Computed values

## 4H-SiC (P63mc), B on C's site next to Mg on Si's site, on the hexagonal site of Si and the quasi-cubic site of C, net spin 1 μB at charge 0 and 0 μB at charge -1
HSE results
remark: one charge is never the lowest (negative U); from an extrapolated curve; such barriers missed their lab check, and real ones can be far lower
classical capture barrier from the configuration-coordinate curves (hole capture at charge -1): 0.19 eV

## hexagonal lanthana, point defect Fe_{La}, total spin moment of 6 μB in the +1 charge state and 5 μB in the 0 charge state
HSE results
remark: the host also self-traps holes; from an extrapolated curve; such barriers missed their lab check, and real ones can be far lower
classical capture barrier from the configuration-coordinate curves (hole capture at charge 0): 0.02 eV
Marcus capture barrier (hole capture at charge 0): 0.03 eV